Simulation summary

Crystal & Space group & Case & Method & a-axis lattice constant [Å] & Length of lattice vector c [Å] \\
\hline
trigonal In$_{2}$AlAsSb$_{2}$ & P3m1 & at a (0001) biaxial strain of +2%, indices referred to the ordered structure's axes & PBEsol & 4.516 & 10.71 \\